First-principles data

At the scalar-relativistic ωB97M-V level, an isolated neutral He–Hf atom pair (lowest potential curve found, separated-atom asymptote set to zero) (remark: not checked against measurements) shows an E_int at R = 0.1 Å of 8958.9 eV, an E_int at R = 0.125 Å of 6137.0 eV, an E_int at R = 0.15 Å of 4401.5 eV, an E_int at R = 0.2 Å of 2448.7 eV, an E_int at R = 0.25 Å of 1480.1 eV and an E_int at R = 0.3 Å of 960.6 eV.